Calculated properties

compound	space group	system	theory	remark	result
Zr6Co4GeSi5	Cm, no. 8	-	DFT-PBEsol	-	DOS within ~0.4 eV of EF 0.755 states/eV per atom
KIn2Ga2	I4/mmm, no. 139	Al incorporated on the Ga sublattice, Al doping level: 25%	DFT-r2SCAN	-	DOS within ~0.4 eV of EF 0.295 states/eV per atom
SnGe	P3m1, no. 156	-	MS2	-	DOS within ~0.4 eV of EF 0.115 states/eV per atom
TaNbP2	P-6m2, no. 187	Mo incorporated on the Ta sublattice, 1 out of 9	DFT-PBEsol	-	DOS within ~0.4 eV of EF 0.221 states/eV per atom
TiTaNbAl9	Fmm2, no. 42	In incorporated on the Al sublattice (next to 8 Al, 2 Ta and 2 Ti), In doping level: 11.1%	DFT-r2SCAN	-	DOS within ~0.4 eV of EF 0.255 states/eV per atom
TaNb2W4Al	P4/mmm, no. 123	neutral antisite Ta on the W sublattice, supercell of 32 atoms	DFT-r2SCAN	-	DOS within ~0.4 eV of EF 0.787 states/eV per atom
Sc4Ir7Si6	Im-3m, no. 229	neutral N interstitial, supercell of 34 atoms	DFT-r2SCAN	-	DOS within ~0.4 eV of EF 0.361 states/eV per atom
SnGeSe4	P-3m1, no. 164	Al incorporated on the Ge sublattice, 1 out of 4	DFT (LDA)	doubtful	DOS within ~0.4 eV of EF 0.310 states/eV per atom
orthorhombic PtSi	Pnma, no. 62	Ga incorporated on the Si sublattice, Ga doping level: 12.5%	DFT-PBEsol	-	DOS within ~0.4 eV of EF 0.220 states/eV per atom
TiSi	Cmmm	under +0.8% of biaxial strain in the (010) plane	DFT-PBE	-	DOS within ~0.4 eV of EF 0.589 states/eV per atom
Ti3Ir3GeSi2	P3	neutral Si vacancy (next to 6 Ir and 3 Ti), 27-atom cell	DFT-r2SCAN	-	DOS within ~0.4 eV of EF 0.515 states/eV per atom
Ti4TaMo2Al9	Pmmm	-	DFT (LDA)	-	DOS within ~0.4 eV of EF 0.618 states/eV per atom
Ga3AlN2As2	P3m1, no. 156	neutral vacant As site (next to 3 Al and 1 Ga), supercell of 32 atoms	DFT-PBE	doubtful	DOS within ~0.4 eV of EF 0.181 states/eV per atom
WMoN2	P6_3/mmc, no. 194	C incorporated on the N sublattice, 1 out of 16	DFT-PBE	-	DOS within ~0.4 eV of EF 0.367 states/eV per atom
Sr3CrN3	P6_3/m, no. 176	Cu incorporated on the Cr sublattice, 1 out of 4	AM05	-	DOS within ~0.4 eV of EF 0.228 states/eV per atom; spin polarization near the Fermi level 1.67 %; total spin moment ms of the cell 0.938 μ_B; largest atomic spin magnetic moment 0.124 μ_B
β-tin Si	I41/amd	(001) surface, 6.6 Å film	DFT-r2SCAN	-	DOS within ~0.4 eV of EF 0.375 states/eV per atom
NiSi2	I4/mcm, no. 140	neutral vacant Si site, biaxial ε∥ = +0.8% on (001), 24 atoms/cell	DFT-r2SCAN	-	DOS within ~0.4 eV of EF 0.277 states/eV per atom
W4GeSi7	Amm2, no. 38	-	SCAN	-	DOS within ~0.4 eV of EF 0.104 states/eV per atom
SnSiGeC	R3m, no. 160	-	DFT-r2SCAN	-	DOS within ~0.4 eV of EF 0.046 states/eV per atom
fcc Zn	-	-	DFT-PBE	-	DOS within ~0.4 eV of EF 0.329 states/eV per atom
HfZrN2	Pmma	-	DFT (LDA)	-	DOS within ~0.4 eV of EF 0.250 states/eV per atom
Ni2Ge	P6_3/mmc, no. 194	Cd incorporated on the Ge sublattice, Cd doping level: 16.7%	SCAN	-	DOS within ~0.4 eV of EF 0.591 states/eV per atom
ThGeSe	I4/mmm, no. 139	neutral antisite Ge on the Se sublattice, supercell of 30 atoms	DFT-r2SCAN	doubtful	DOS within ~0.4 eV of EF 0.247 states/eV per atom
InSbSeTe2	Imm2, no. 44	-	DFT-PBEsol	-	DOS within ~0.4 eV of EF 0.448 states/eV per atom